Calculated properties

(101) surface of α-cristobalite SiO2 with a single-silanol density of 4.9 nm⁻², surface O atom (bonded to H and Si, and to Hf of the adsorbate; level with the adsorbate-free surface's top heavy atom) beside the adsorbed product of the step Hf-O-H* + InMe3 → Hf-O-InMe2* + CH4 (earlier: HfCl4 binds at O-H and loses Cl as HCl, then H2O replaces the grafted group's Cl with OH, releasing HCl (three times)), adsorption density 0.61 nm⁻² by PBEsol ΔSCF on r2SCAN+rVV10 geometries (remark: its lab check passed, but had no case like this; the product may have lower forms) -> O 1s BE (vs. E_vac of the adsorbate-free surface, one-point calibration to experiment) 539.39 eV, O 1s CLS relative to the substrate component 1.44 eV